monoclinic HfO2 (space group P21/c), Sn on Hf's site next to W on Hf's site, charge -2, spin 1, about C1 symmetry, nucleus: Hf with 7 O at 2.06 to 2.26 Å, 3.39 Å from the atom with the most spin by HSE (remark: hardly checked against measurements for such a metal; the isotropic part lacks core polarization) => ¹⁷⁷Hf HFC principal value A_ii (lowest in magnitude) 6.39 MHz, ¹⁷⁷Hf HFC principal value A_ii (second largest in magnitude) 6.86 MHz, ¹⁷⁷Hf HFC principal value A_ii (greatest in magnitude) 7.22 MHz